a-In-Zn-O (cation ratio In:Zn = 1:5), without defects by HSE06 ΔSCF on r2SCAN geometries (remark: such values missed their lab check; a learned potential made the glass) => change in the mean binding-energy difference O 1s less Zn 2p (relative to crystalline ZnO, highest of 6 quenched samples) -0.35 eV, scatter (1σ) of the change in the mean binding-energy difference O 1s less Zn 2p (over 6 quenched samples) 0.07 eV